C10H10Br2N2Pd in C2/m (-2% biaxial strain in the (100) plane) was studied in r2SCAN+rVV10, where its volume equals 12 Å³/atom.

dibarium stannate in No. 70 was studied in r2SCAN, where its energy of formation equals -2.5 eV/atom.